Calculated properties

When theta-copper dialuminide [I4/mcm, tetragonal] is calculated with PBEsol + Boltzmann transport (remark: the same calculation in r2SCAN missed its lab check), the ρa(673 K), phonon-limited is 12.4 micro-ohm cm, the ρph along the c axis at 673 K is 11.9 micro-ohm cm and the ρph,avg at 673 K (average over directions) is 12.2 micro-ohm cm. When an antiparallel bilayer of MoSe2 on WSe2 midway between AbA BaB and AbA CbC stacking (stacking listed bottom to top, anions in uppercase, strained to a common in-plane lattice constant, symmetric dual-gate doping, electronic temperature 300 K, fixed atomic positions) is calculated with LDA (remark: not checked against measurements), the electronic free energy relative to AbA BaB stacking with 3×10¹³ electrons per cm² is 33.45 meV per unit cell. When an isolated pair of neutral V and Nb atoms (lowest electronic state found, classical scattering by the repulsive part of the potential, V striking Nb at rest, by laboratory energy) is calculated with scalar-relativistic r2SCAN (remark: not checked against measurements), the nuclear stopping power per unit atomic number density at 155 eV is 254 eV Å², the nuclear stopping power per unit atomic number density at 464 eV is 499 eV Å², the nuclear stopping power per unit atomic number density at 1548 eV is 940 eV Å² and the nuclear stopping power per unit atomic number density at 4645 eV is 1420 eV Å². We ran LAK + Boltzmann transport on fcc Rh(100) with a thin Ta capping layer prepared by melt-quenching (26 atoms/nm² layer, averaged over 2 samples, 116 Å² surface cell) (remark: the same calculation in r2SCAN missed its lab check; a learned potential made the layer; so thin a layer can crystallize, which makes the result depend on the cell) and found that its fraction of drift momentum lost in surface scattering, 1 - p (0 if specular) is 0.761 and its (ρ − ρ_bulk)·d per surface of a thick film is 5.02 μΩ cm nm. We ran r2SCAN ΔSCF on r2SCAN+rVV10 geometries on a Cl atom (bonded to Al of the surface) of reacted BCl3 (split into BCl2 (on Al and N) and Cl (on Al)) on bare AlN(10-10) (coverage 1.08 per nm²) (remark: not checked against measurements; other products may be lower) and found that its Cl 2p3/2 XPS chemical shift referenced to the Cl atom bonded to B in the free BCl3 molecule is -3.92 eV, its Cl 2p3/2 CLS in the initial-state approximation, relative to Cl bonded to B in isolated BCl3 molecules is -2.48 eV and its core-hole screening part of the Cl 2p3/2 CLS relative to Cl bonded to B in an isolated BCl3 molecule is -1.44 eV. When gaseous TaCl2Br3 (name: tribromodichlorotantalum) is calculated with ωB97X-D3(BJ), the smallest Br–Ta–Cl bond angle is 90 deg, the maximum Br–Ta–Cl valence angle is 180 deg and the Cl–Ta–Cl valence angle is 90 deg. When a Ga atom (bonded to 4 O; to 5 O without the defect; 2.31 Å from the defect) at an O vacancy (charge +2; the missing O was bonded to 2 In, 1 Ga and 1 Zn; nearest metals Zn at 2.0 Å, In at 2.2 Å, Ga at 2.3 Å, In at 2.6 Å and Zn at 3.1 Å) in amorphous indium gallium zinc oxide with an atomic ratio of In:Ga:Zn = 4:2:3 is calculated with r²SCAN (remark: such values missed their lab check; a learned potential made the glass), the ⁷¹Ga C_Q is -13.5 MHz and the EFG asymmetry parameter η is 0.75. We ran PBEsol on HSE06 geometries on an O vacancy in monoclinic hafnium oxide [P2_1/c, monoclinic] (charge -1, spin 1/2, on the O site with 4 Hf at a mean 2.20 Å, about C1 symmetry, nucleus: Hf with 6 O at 2.09 to 2.21 Å, 3.26 Å from the atom with the most spin) and found that its local spin population from Voronoi analysis is 0.186 electrons. When CsCl-type ZrRu (structure optimized with r2SCAN) is calculated with LAK + Boltzmann transport with a constant relaxation time (remark: the same calculation in r2SCAN missed its lab check on Hall coefficients for a constant mean free path), the normal Hall coefficient at 295 K (low field, negative for n-type conduction) is 3.88 ×10⁻¹⁰ m³/C. We ran transition-state theory on RPBE on a single Cu adatom at an A step (with a square microfacet) of fcc Co(111) (remark: the same calculation in r2SCAN+rVV10 missed its lab check on barriers; only a scale, as the barrier is under 3 kT) and found that its intralayer hop rate per path on the terrace, 25 °C is 1.1e+11 s⁻¹, its intralayer hop rate per path on the terrace, 100 °C is 1.9e+11 s⁻¹, its intralayer hop rate per path on the terrace, 250 °C is 3.5e+11 s⁻¹ and its intralayer hop rate per path on the terrace, 400 °C is 5e+11 s⁻¹. When the gas-phase reaction ReCl → Re + Cl is calculated with ωB97M-V//PBE0-D3(BJ) (remark: a ground state's spin is unsure), the bond dissociation energy at 298 K (as an enthalpy) is 302.7 kJ/mol, the ΔG (298 K, 1 bar) is 276 kJ/mol, the ΔG (500 K, 1 bar) is 257 kJ/mol and the ΔG (700 K, 1 bar) is 238 kJ/mol. We ran r2SCAN+rVV10//PBE0-D3(BJ) on the gas-phase reaction cyclo[C(CH2CH3)CH2CH2CH2CH] → cyclo[C(CH2CH3)CHCH2CHCH] + H2 (remark: not checked against measurements) and found that its heat of reaction, ΔH, at 298 K is 101.4 kJ/mol. We ran B2GP-PLYP-D3(BJ)//ωB97X-D3(BJ) on gaseous WI (name: tungsten monoiodide) (remark: not checked against measurements; includes a large, rough spin-orbit shift) and found that its vertical IE is 7.56 eV and its adiabatic ionization energy is 7.50 eV. When magnesium atom replacing tin in a free-standing 1T-SnS2 monolayer is calculated with HSE06 (remark: not checked against measurements), the formation energy when neutral (from hcp Mg and α-Sn) is -0.18 eV. We ran optB88-vdW on rev-vdW-DF2 geometries on an ordered monolayer of the aminosilane C22H49NSi (O-H* + R-SiMe2(NMe2) → O-SiMe2R* + HNMe2, R = octadecyl) on 4H-SiC(0001), with one OH on each top Si atom (remark: not checked against measurements; on the hexagonally stacked one of this polytype's two terraces; a small difference, which magnifies errors) and found that its reaction energy per additional molecule as coverage goes from 2.04 to 2.44 nm⁻² (negative if favourable) is -1.5 eV and its reaction energy per additional molecule as coverage goes from 2.44 to 3.05 nm⁻² (negative if favourable) is -1.9 eV. When thermal ALD of Ru on Ru(0001) from Ru(CH3)Cp(CO)2, then N2O (doses: 10 Pa for 2 s then 100 Pa for 10 s, with 5 s purges) is calculated with a mean-field microkinetic model on RPBE//rev-vdW-DF2 (worse than guessing on published processes) (remark: this model missed its lab check; the model has no sink for the precursor's carbon, so any that stays limits growth; no growth of Ru, with solid C favoured; that may be false, as this functional puts deposition too far uphill; not yet steady), the net GPC (Ru, 300 °C) is 0.062 atoms/nm².